compound & case & functional & remark & segregation energy from a substitutional site in bulk CoSi (negative if bound) (most stable site) [eV] \\
\hline
S substituting for Co at the coincidence interface of B20 CoSi(001) with Ta-terminated WC-type TaN(0001) & one solute per 1.54 nm² of interface, lattice-matched at 8:21 surface cells with a 0° twist, mismatch strain of -0.5% and -1.5% taken up by TaN & RPBE & not checked against measurements; an idealized interface, with no sites tried inside the TaN; the interface was relaxed in a higher electronic state; the solute relaxes over 1 Å off that site & -3.06 \\
P substituting for Co at the coincidence interface of B20 CoSi(001) with Ti-terminated TiN(111) & one solute atom per 1.15 nm², matched at 6:15 surface cells, rotated by 0°, TiN strained by 1.5% and -2.4% & DFT-PBEsol & not checked against measurements; an idealized interface, with no sites tried inside the TiN; the interface was relaxed in a higher electronic state; the solute relaxes over 1 Å off that site & -3.31 \\
P substituting for Co at the coincidence interface of B20 CoSi(001) with O-terminated α-quartz SiO2(0001) & one solute atom per 1.54 nm², matched at 8:7 surface cells, rotated by 0°, SiO2 strained by 2.9% and 1.8% & DFT-PBEsol & not checked against measurements; an idealized interface, with no sites tried inside the SiO2; the partner has distorted; the host has moments that may be an artifact; the interface was relaxed in a higher electronic state; the solute relaxes over 1 Å off that site & -4.91 \\